DFT results

MgFBr (P63/mmc), -1.2% uniaxial strain along [1-100]
functional: r²SCAN
hole mass (harmonic mean over directions): 1.645 m_e
energy relative to the unstrained cell: 0.079 meV/atom
uniaxial stress, positive in tension: -0.041 GPa

SiO2 (P6222)
functional: r²SCAN
remark: doubtful
hole mass (harmonic mean over directions): 2.655 m_e